{"formula": "SnGe", "sg": "C2/m", "xc": "PBEsol", "shortest interatomic distance involving Sn [Å]": 2.841}
{"formula": "SiSn", "sg": "Cm", "xc": "PBEsol", "shortest interatomic distance involving Sn [Å]": 2.590}
{"formula": "SnSi2", "sg": "Cm", "xc": "PBEsol", "shortest interatomic distance involving Sn [Å]": 2.548}